DFT results

Task: estimate the DD-PBE0 result for a Cl$_{O}$ center (site 2 of 4) in CaSbO$_4$ (space group P-1) (substituted fraction x = 1/16).
Answer: calculated E$_{gap}$ (HOMO-LUMO) 2.564 eV, total magnetic moment per cell 1 μ_B and highest spin magnetic moment among all atomic sites 0.356 μ_B